r2SCAN with HSE06 band edges gives the point defect Cd_Mg in Mg₄CdS₅ in I4̄m2 (reduced coordinates (0, 0, 0.2), position 4e) a unpaired electrons (charge +1) of 1 and a unpaired electrons (charge 0) of 0.00.
r2SCAN meta-GGA predicts that the Ga_Zr–Si_Zr pair in monoclinic ZrO₂ (remark: the host may rearrange around Ga_Zr–Si_Zr(+1)) has a binding energy (positive if they attract) (Ga_Zr(0) + Si_Zr(+1) → Ga_Zr–Si_Zr(+1)) of 0.84 eV.
r2SCAN meta-GGA predicts that the (01-12) surface of Sr4BiO6 in R-3c (ending in half a plane of Bi over O) has a work function of 3.54 eV.
DD-RSH-CAM predicts that the point defect Wᵢ in 2H-WS₂ (remark: further charges may be stable) has a transition level above valence band (+3/+2) of 0.02 eV, a transition level below conduction band (+3/+2) of 1.69 eV, a transition level above valence band (+2/+1) of 1.03 eV, a transition level below conduction band (+2/+1) of 0.67 eV, a transition level above valence band (+1/0) of 1.29 eV and a transition level below conduction band (+1/0) of 0.41 eV.
r2SCAN with HSE06 band edges gives the point defect Nᵢ in rutile TiO₂ a transition level above valence band (-1/-3) of 2.62 eV and a transition level below conduction band (-1/-3) of 0.76 eV.
r2SCAN meta-GGA predicts that a random solid solution of Zr₁.₅Ta₀.₅Si in I4/mcm has a volume of 18.4 Å³/atom.
r2SCAN+U gives the (100) surface of MnSnGeO6 in P42nm (ending in 2 O over O, from the bulk band edges) an electron affinity of 6.73 eV.
r2SCAN with HSE06 band edges gives the point defect Cl_O in Ti₃W(PO₄)₆ in R3 (9b (0.18, 0.72, 0.83)) (remark: further charges may be stable) an emission width at 300 K (hole capture at charge 0) of 0.73 eV.
HSE06 hybrid DFT gives the point defect Mn_Mg in Li₂MgBr₄ in Cmmm a transition level above valence band (+2/+1) of 0.10 eV, a transition level below conduction band (+2/+1) of 5.71 eV, a transition level above valence band (+1/0) of 0.73 eV and a transition level below conduction band (+1/0) of 5.07 eV.
r2SCAN with HSE06 band edges gives Si-site vanadium in 10H-SiC in P3m1 (1c site (2/3, 1/3, 0.7)) an emission width at 300 K (hole capture at charge 0) of 0.40 eV.
r2SCAN meta-GGA gives Cu₂(AsO₄)Cl (1 0 0) in P2₁/m (terminated by a half layer of Cu, with Cl beneath) an empty surface states below conduction bottom of 0.44 eV and a tensile surface stress averaged over directions of 0.1 N/m.
r2SCAN with HSE06 band edges gives the point defect F_O in TiSnO₄ in Cm (Wyckoff position 2a (0.12, 0, 0.78)) (remark: further charges may be stable) an emission width at 300 K (hole capture at charge 0) of 0.63 eV.
r2SCAN with HSE06 band edges predicts that the point defect v_Cd in Cd₂SnGeP₄ in I4̄ (2c position, (x, y, z) = (0, 0.5, 0.25)) (remark: further charges may be stable) has an emission width at 300 K (electron capture at charge +1) of 0.26 eV.
r2SCAN meta-GGA predicts that a random alloy of BaRu0.5Cr1.5As2 in I4/mmm has a volume of 22.3 Å³/atom.
HSE06 hybrid DFT predicts that the C_As–In_Ga pair in zinc-blende GaAs has a net spin moment (charge -1) of 0 μB.
r2SCAN+rVV10 with HSE06 band edges predicts that the point defect Ni_W in W₂MoSe₆ in P6̄m2 (at the allowed chemical potentials that minimize its formation energy) has a formation energy with Fermi level at valence band top (charge +2) of 1.96 eV, a formation energy with Fermi level at valence band top (charge +1) of 2.12 eV, a formation energy with Fermi level at valence band top (charge 0) of 2.39 eV, a formation energy with Fermi level at valence band top (charge -1) of 3.19 eV and a formation energy with Fermi level at valence band top (charge -2) of 4.36 eV.
r2SCAN with HSE06 band edges predicts that the point defect Mo_Pb in Pb₂ZrTiO₆ in R3m (Wyckoff position 3a (0, 0, 0)) has a transition level above valence band (+4/+3) of 1.72 eV, a transition level below conduction band (+4/+3) of 2.16 eV, a transition level above valence band (+3/+2) of 1.95 eV, a transition level below conduction band (+3/+2) of 1.93 eV, a transition level above valence band (-3/-4) of 3.45 eV and a transition level below conduction band (-3/-4) of 0.43 eV.
HSE06 hybrid DFT gives K₃P (101̄0) in P6₃/mmc (terminated by a half layer of K, with K₂P beneath, from the bulk band edges) an ionization energy of 2.20 eV.
r2SCAN+rVV10 predicts that In₂Te (011̄1) in P3̄m1 (In₂Te-terminated, with In₂Te beneath) has a tensile surface stress averaged over directions of -0.2 N/m.
r2SCAN meta-GGA predicts that the Ge_Si–Feᵢ pair in diamond cubic Si in Fd3̄m has a binding energy (positive if they attract) (Ge_Si(0) + Fe_i(+1) → Ge_Si–Fe_i(+1)) of -0.03 eV and a binding energy (positive if they attract) (Ge_Si(0) + Fe_i(0) → Ge_Si–Fe_i(0)) of -0.05 eV.
r2SCAN with HSE06 band edges gives the point defect Sm_Na in Na₂UF₈ in I4/mmm (remark: further charges may be stable; 4f levels left out) a transition level above valence band (+2/+1) of 2.96 eV, a transition level below conduction band (+2/+1) of 1.70 eV, a transition level above valence band (+1/0) of 3.41 eV and a transition level below conduction band (+1/0) of 1.25 eV.
r2SCAN+U predicts that a random solid solution of V₁.₂₅In₀.₇₅O₃ in C2/c has a volume of 11.2 Å³/atom.
r2SCAN+rVV10 gives a random solid solution of AgIn₀.₂₅Al₀.₇₅Te₂ in I4̄2d a formation energy of -0.38 eV/atom.
r2SCAN with HSE06 band edges gives the point defect La_Ba in Ba₂SrWO₆ in C2/m (remark: further charges may be stable) a transition level above valence band (+1/0) of 3.68 eV and a transition level below conduction band (+1/0) of 0.62 eV.